DFT results

| compound | space group | system | functional | remark | result |
|---|---|---|---|---|---|
| ordered PbS$_{0.2}$Se$_{0.8}$ | I4/m | - | DFT-LDA | doubtful: it includes the strain energy of another functional's geometry | formation energy from the elements -0.52 eV/atom |
| GaAl7As4Sb4 | R3 | neutral Al-on-Sb antisite (next to 4 Al), 32-atom cell, from the pure elements | MACE-MPA-0 (machine-learned potential) | - | defect formation energy 1.30 eV |
| Sr3Ca5 | Cmmm | - | GGA-PBEsol | - | formation energy from the elements 0.01 eV/atom |
| LiAgScAlSe4 | I-4 | - | PET-OMAD-S (machine-learned potential) | - | atomic volume 24.7 Å³ per atom |
| Ti3Pt | Pm-3n | Pb substituting for Ti, 1 in 24 | OFR2 | - | near-Fermi-level density of states (DOS, window half-width ≈ 0.4 eV) 1.148 states/eV per atom |
| RhAuCu$_{14}$ | Amm2 | neutral Cu vacancy (site 7 of 7), 48-atom cell, from the pure elements | vdW-DF-C09 | doubtful: it includes the strain energy of another functional's geometry | defect formation energy 1.64 eV |
| La3Pd2Ge4 | C2/m | - | MS2 | - | computed band-gap energy 0.00 eV |
| Rh$_{3}$CuAl$_{4}$ | Pmmm | Ni dopant on a Cu site, 1 in 4 | optPBE-vdW | doubtful: it includes the strain energy of another functional's geometry | substitution energy -0.75 eV |